DFT results

formula; space group; functional; remark; enthalpy of mixing ΔH_mix from the I41/a end members YNbO4 and YVO4 [meV/atom]
Y2NbVO8; I-4; PBEsol+U; doubtful: it includes the strain energy of another functional's geometry; 5.662